First-principles data

| formula | symmetry | system | measured | functional | remark | result |
|---|---|---|---|---|---|---|
| InGa2Te3 | C2/m | - | - | HSE06 | - | calculated band gap E_g 1.53 eV |
| CdGaSbTe | R3m | - | - | r2SCAN+rVV10 | - | bulk elastic modulus 48 GPa |
| HgCdBe3Se5 | Cc | - | - | r2SCAN+rVV10 | - | average volume per atom 21.0 Å^3/atom |
| LiMgPO4 (lithium magnesium phosphate) | R3 | - | - | HSE06 | - | net spin moment 0.00 μB/atom |
| BH10Li4N3 | I213 | - | - | HSE06 | - | net spin moment 0.00 μB/atom |
| FGaO3Zn2 | P41 | - | - | r²SCAN | - | G 56 GPa; tensile modulus 150 GPa |
| double perovskite CoNbO6Sr2 | Fm-3m | - | - | r²SCAN | - | calculated density 6.01 g/cc; signed distance to the hull of all other phases (positive above) -18 meV/atom; cohesive energy E_c 5.94 eV per atom |
| GeO6Sn2 | Pnnm | - | - | r²SCAN | - | ΔH_f -1.81 eV per atom |
| Ac3Cu4Ge4(015) slab | Immm | - | - | r²SCAN | - | E_vac − E_F 3.70 eV |
| LuVO3 | Pnma | - | - | r²SCAN | - | calculated density 8.36 g/cc; signed distance to the hull of all other phases (positive above) -13 meV/atom; cohesive energy E_c 6.77 eV per atom |
| Hf2O12PbSc4 | P-1 | - | - | r²SCAN | - | average volume per atom 11.8 Å^3/atom |
| RuSi (ruthenium monosilicide) | Cmcm | - | RuSi (phase not stated): formation enthalpy -84.098 kJ/mol, or -0.43581 eV/atom | r²SCAN | - | ΔH_f -0.50 eV per atom |
| CsTbS2 | P63/mmc | - | - | r2SCAN+rVV10 | 4f levels left out | calculated band gap E_g 2.48 eV |
| B2LuNi3(101) slab | Cmmm | non-spin-polarized | - | r²SCAN | - | E_vac − E_F 4.15 eV |
| S7V8 | Pm | - | - | r²SCAN | - | bulk elastic modulus 89 GPa |
| B12C4Pt3Ti11 | P-3m1 | - | - | r²SCAN | - | net spin moment 0.00 μB/atom |